Simulation summary

r²SCAN predicts that a (010) slab of Hf3TaNb2C6 (C2/m, monoclinic) (9.6 Å thick) has a density of states within about 0.2 eV of the Fermi level of 0.335 states/eV per atom.